Simulation summary

Task: estimate the PBEsol+U+V result for BaMn3O4 [I-42m] (element: Mn).
Answer: average Hubbard interaction ⟨U⟩ by the linear-response (LR) method 6.48 eV, average intersite interaction V with the ligands from linear-response theory 1.00 eV and d character of the VBM (PBEsol+U+V) 26 %

Task: estimate the PBEsol+U+V result for CoF4 [P21/c] (element: Co).
Answer: average Hubbard interaction ⟨U⟩ by the linear-response (LR) method 7.44 eV, average intersite interaction V with the ligands from linear-response theory 1.33 eV and d character of the VBM (PBEsol+U+V) 16 %

Task: estimate the PBEsol+U+V result for KNiCl3 [Pm-3m, No. 221] (element: Ni).
Answer: average Hubbard interaction ⟨U⟩ by the linear-response (LR) method 6.92 eV, average intersite interaction V with the ligands from linear-response theory 0.45 eV and d character of the VBM (PBEsol+U+V) 2 %

Q: What does PBEsol+U+V give for Mn5O8 [C2/m] (element: Mn)?
A: The average Hubbard interaction ⟨U⟩ by the linear-response (LR) method is 7.31 eV, the average intersite interaction V with the ligands from linear-response theory is 1.10 eV and the d character of the VBM (PBEsol+U+V) is 20 %.

Q: What does PBEsol+U+V give for K2CoPdF6 [P4/m, No. 83] (element: Pd)?
A: The average Hubbard interaction ⟨U⟩ by the linear-response (LR) method is 5.92 eV, the average intersite interaction V with the ligands from linear-response theory is 1.35 eV and the d character of the VBM (PBEsol+U+V) is 40 %.

Task: estimate the PBEsol+U+V result for TiOF [Pmn21] (element: Ti).
Answer: average Hubbard interaction ⟨U⟩ by the linear-response (LR) method 5.58 eV, average intersite interaction V with the ligands from linear-response theory 1.20 eV and d character of the VBM (PBEsol+U+V) 74 %

Q: What does PBEsol+U+V give for BaNi2PtO6 [P312, No. 149] (element: Ni)?
A: The average Hubbard interaction ⟨U⟩ by the linear-response (LR) method is 8.87 eV, the average intersite interaction V with the ligands from linear-response theory is 1.02 eV and the d character of the VBM (PBEsol+U+V) is 19 %.

Q: What does PBEsol+U+V give for Cs2BeMn2Te4 [P42/nnm, No. 134] (element: Mn)?
A: The average Hubbard interaction ⟨U⟩ by the linear-response (LR) method is 5.28 eV, the average intersite interaction V with the ligands from linear-response theory is 0.20 eV and the d character of the VBM (PBEsol+U+V) is 7 %.

Q: What does PBEsol+U+V give for MgVO3 [I41/amd, No. 141] (element: V)?
A: The average Hubbard interaction ⟨U⟩ by the linear-response (LR) method is 5.95 eV, the average intersite interaction V with the ligands from linear-response theory is 1.29 eV and the d character of the VBM (PBEsol+U+V) is 54 %.

Q: What does PBEsol+U+V give for FeOCl2 [P1, No. 1] (element: Fe)?
A: The average Hubbard interaction ⟨U⟩ by the linear-response (LR) method is 5.71 eV, the average intersite interaction V with the ligands from linear-response theory is 0.70 eV and the d character of the VBM (PBEsol+U+V) is 0.0 %.

Q: What does PBEsol+U+V give for Mo3O3Cl11 [P1, No. 1] (element: Mo)?
A: The average Hubbard interaction ⟨U⟩ by the linear-response (LR) method is 3.43 eV, the average intersite interaction V with the ligands from linear-response theory is 0.43 eV and the d character of the VBM (PBEsol+U+V) is 33 %.

Task: estimate the PBEsol+U+V result for Fe3CrO6 [R-3, No. 148] (element: Fe).
Answer: average Hubbard interaction ⟨U⟩ by the linear-response (LR) method 6.13 eV, average intersite interaction V with the ligands from linear-response theory 1.04 eV and d character of the VBM (PBEsol+U+V) 17 %

Task: estimate the PBEsol+U+V result for VPS3 [R-3, No. 148] (element: V).
Answer: average Hubbard interaction ⟨U⟩ by the linear-response (LR) method 6.13 eV, average intersite interaction V with the ligands from linear-response theory 0.51 eV and d character of the VBM (PBEsol+U+V) 19 %

Task: estimate the PBEsol+U+V result for LiCuFeF6 [P2, No. 3] (element: Cu).
Answer: average Hubbard interaction ⟨U⟩ by the linear-response (LR) method 8.81 eV, average intersite interaction V with the ligands from linear-response theory 0.94 eV and d character of the VBM (PBEsol+U+V) 25 %

Task: estimate the PBEsol+U+V result for LiSr2FeN2 [P42/mnm] (element: Fe).
Answer: average Hubbard interaction ⟨U⟩ by the linear-response (LR) method 8.51 eV, average intersite interaction V with the ligands from linear-response theory 1.03 eV and d character of the VBM (PBEsol+U+V) 13 %

Q: What does PBEsol+U+V give for Mg2NiCo2O5 [P-1, No. 2] (element: Co)?
A: The average Hubbard interaction ⟨U⟩ by the linear-response (LR) method is 6.88 eV, the average intersite interaction V with the ligands from linear-response theory is 0.63 eV and the d character of the VBM (PBEsol+U+V) is 16 %.

Task: estimate the PBEsol+U+V result for MnVO3-I (element: V).
Answer: average Hubbard interaction ⟨U⟩ by the linear-response (LR) method 6.41 eV, average intersite interaction V with the ligands from linear-response theory 1.14 eV and d character of the VBM (PBEsol+U+V) 30 %

Q: What does PBEsol+U+V give for GaMoO3 [R-3] (element: Mo)?
A: The average Hubbard interaction ⟨U⟩ by the linear-response (LR) method is 4.51 eV, the average intersite interaction V with the ligands from linear-response theory is 0.89 eV and the d character of the VBM (PBEsol+U+V) is 54 %.

Q: What does PBEsol+U+V give for BaFe2O4 [Ama2, No. 40] (element: Fe)?
A: The average Hubbard interaction ⟨U⟩ by the linear-response (LR) method is 6.32 eV, the average intersite interaction V with the ligands from linear-response theory is 1.53 eV and the d character of the VBM (PBEsol+U+V) is 14 %.

Q: What does PBEsol+U+V give for Pb2CrWO6 [I4mm] (element: W)?
A: The average Hubbard interaction ⟨U⟩ by the linear-response (LR) method is 3.91 eV, the average intersite interaction V with the ligands from linear-response theory is 0.90 eV and the d character of the VBM (PBEsol+U+V) is 51 %.

Task: estimate the PBEsol+U+V result for MnFeO2(OH)2 [Cc, No. 9] (element: Mn).
Answer: average Hubbard interaction ⟨U⟩ by the linear-response (LR) method 7.02 eV, average intersite interaction V with the ligands from linear-response theory 0.98 eV and d character of the VBM (PBEsol+U+V) 24 %

Q: What does PBEsol+U+V give for MgV3O6 [P1, No. 1] (element: V)?
A: The average Hubbard interaction ⟨U⟩ by the linear-response (LR) method is 6.26 eV, the average intersite interaction V with the ligands from linear-response theory is 1.18 eV and the d character of the VBM (PBEsol+U+V) is 48 %.

Task: estimate the PBEsol+U+V result for calcite-type FeBO3 (element: Fe).
Answer: average Hubbard interaction ⟨U⟩ by the linear-response (LR) method 6.20 eV, average intersite interaction V with the ligands from linear-response theory 0.98 eV and d character of the VBM (PBEsol+U+V) 8 %

Q: What does PBEsol+U+V give for rutile MnF2 [P42/mnm, No. 136] (element: Mn)?
A: The average Hubbard interaction ⟨U⟩ by the linear-response (LR) method is 5.67 eV, the average intersite interaction V with the ligands from linear-response theory is 1.07 eV and the d character of the VBM (PBEsol+U+V) is 52 %.

Task: estimate the PBEsol+U+V result for BaMnO2 [P21/c] (element: Mn).
Answer: average Hubbard interaction ⟨U⟩ by the linear-response (LR) method 6.51 eV, average intersite interaction V with the ligands from linear-response theory 1.03 eV and d character of the VBM (PBEsol+U+V) 22 %

Q: What does PBEsol+U+V give for LiCr2O4 [Pmc21, No. 26] (element: Cr)?
A: The average Hubbard interaction ⟨U⟩ by the linear-response (LR) method is 7.33 eV, the average intersite interaction V with the ligands from linear-response theory is 1.33 eV and the d character of the VBM (PBEsol+U+V) is 26 %.

Task: estimate the PBEsol+U+V result for Ruddlesden-Popper Sr2TiO4 (element: Ti).
Answer: average Hubbard interaction ⟨U⟩ by the linear-response (LR) method 6.02 eV, average intersite interaction V with the ligands from linear-response theory 1.48 eV and d character of the VBM (PBEsol+U+V) 0.0 %

Q: What does PBEsol+U+V give for KCoO2 [I-42d, No. 122] (element: Co)?
A: The average Hubbard interaction ⟨U⟩ by the linear-response (LR) method is 7.17 eV, the average intersite interaction V with the ligands from linear-response theory is 1.64 eV and the d character of the VBM (PBEsol+U+V) is 19 %.

Task: estimate the PBEsol+U+V result for VO [Pbcm, No. 57] (element: V).
Answer: average Hubbard interaction ⟨U⟩ by the linear-response (LR) method 5.94 eV, average intersite interaction V with the ligands from linear-response theory 0.71 eV and d character of the VBM (PBEsol+U+V) 77 %

Q: What does PBEsol+U+V give for CoVSiO5 [Cc] (element: V)?
A: The average Hubbard interaction ⟨U⟩ by the linear-response (LR) method is 6.43 eV, the average intersite interaction V with the ligands from linear-response theory is 1.23 eV and the d character of the VBM (PBEsol+U+V) is 16 %.

Task: estimate the PBEsol+U+V result for BeMnCl4 [Pc] (element: Mn).
Answer: average Hubbard interaction ⟨U⟩ by the linear-response (LR) method 5.00 eV, average intersite interaction V with the ligands from linear-response theory 0.13 eV and d character of the VBM (PBEsol+U+V) 8 %

Task: estimate the PBEsol+U+V result for Na3TaO4 [P2/c, No. 13] (element: Ta).
Answer: average Hubbard interaction ⟨U⟩ by the linear-response (LR) method 3.18 eV, average intersite interaction V with the ligands from linear-response theory 0.84 eV and d character of the VBM (PBEsol+U+V) 0.0 %